Simulation summary

crystal; space group; case; functional; result
InAl₂Sb₃; P3m1; at 4.5 GPa; PBEsol+SOC; calculated band-gap energy 0.54 eV
GaB₅N₄P₂; Amm2; -; PBE+D3(BJ); formation enthalpy -0.25 eV per atom